Computed values

r²SCAN predicts that tetragonal SrCaAu in I4mm, #107 has a field gradient Vzz (Sr) of -1.01 ×10²¹ V/m², a field gradient's asymmetry (Sr) of 0.00, a quadrupole coupling size (Sr) of 7.42 MHz, a highest NQR line (Sr) of 1.24 MHz, a field gradient Vzz (Ca) of 1.03 ×10²¹ V/m² and a field gradient's asymmetry (Ca) of 0.00.